According to r²SCAN+D3(BJ), a sheet of W4MoS6Te4 (space group Cm) (1 layer) (remark: doubtful) has a hole mass (harmonic mean over directions) of 0.529 m_e.
According to PBEsol, In₂F₃ (space group No. 12) has a hole mass (harmonic mean over directions) of 0.780 m_e, a shear modulus (Hill average) of 15.58 GPa, a Young's modulus (Hill average) of 40.81 GPa, a Poisson's ratio (Hill average) of 0.310 and a longitudinal speed of sound in a polycrystal of 3.266 km/s.
According to PBEsol, CaLaGaS4 (space group P21/m) has a hole mass (harmonic mean over directions) of 0.532 m_e.
At the r2SCAN level, ordered Cs₀.₅Rb₀.₅Sn₂Br₅ (space group No. 97) shows a hole mass (harmonic mean over directions) of 1.710 m_e and an energy of mixing from RbSn2Br5 and CsSn2Br5 in the I4/mcm structure of 0.666 meV/atom.
According to r2SCAN, Ba₂CaMgGe₂ (space group No. 26) has a hole mass (harmonic mean over directions) of 0.507 m_e and an energy of mixing from BaCaGe and BaMgGe in the Pnma structure of 9.175 meV/atom.
At the r²SCAN+D4 level, Cs2AgCl7 (space group I4/mmm) (remark: doubtful) shows a hole mass (harmonic mean over directions) of 0.981 m_e.
At the TASK level, LaAgOSe (space group No. 129) shows a hole mass (harmonic mean over directions) of 0.622 m_e.
According to LDA, In₃GaAl₈As₁₂ (space group No. 8) has a hole mass (harmonic mean over directions) of 0.173 m_e.